S at the Cu(111)/TaN(0001) coincidence interface with N-terminated WC-type TaN, most stable site, one solute atom per 0.66 nm², matched at 4:3 surface cells, rotated by 30°, TaN strained by -0.6% and -0.6% | r2SCAN (remark: an idealized interface, with no sites tried inside the TaN) | nearest N neighbor distance of the S solute: 1.73 Å | Bader charge on the S solute atom: -0.15 e | Voronoi cell volume of the S solute: 10.7 Å3